Computed values

compound  case  functional  remark  O 1s XPS binding energy shift (initial-state approximation) referenced to the mean of all O sites in the defect-free film [eV]  O 1s BE shift (initial state only, same atom, defective minus pristine) [eV]
amorphous InGaZnO4 (cooled at 3 K/ps)  O atom (of a hydroxyl; neighbours Ga at 2.03 Å (which has 5 O), In at 2.26 Å (6 O), Zn at 2.38 Å (5 O); H at 0.968 Å; 0.97 Å from the defect) at interstitial H (charge +1; as a hydroxyl; nearest metals Ga at 2.5 Å, Zn at 2.7 Å, Zn at 2.7 Å, In at 2.8 Å and Zn at 2.8 Å)  DFT-r2SCAN  not checked against measurements; a learned potential made the glass; without the cell's charged background, about 0.2 eV higher per unit of positive charge; with the core hole its sign may differ  0.73  1.38